Computed values

Q: What does r2SCAN meta-GGA give for an O atom (bonded to 2 In and 1 Zn; 3.41 Å from the defect) at an O vacancy (charge 0; the missing O was bonded to 2 Ga and 2 Zn; nearest metals Ga at 1.5 Å, Zn at 1.8 Å, Zn at 1.9 Å, Ga at 2.4 Å and Zn at 3.5 Å) in melt-quenched amorphous InGaZnO$_4$ (quench rate 3 K/ps) (remark: such values missed their lab check; a learned potential made the glass)?
A: The ¹⁷O quadrupolar coupling constant C_Q is 4.85 MHz and the η (EFG) is 0.52.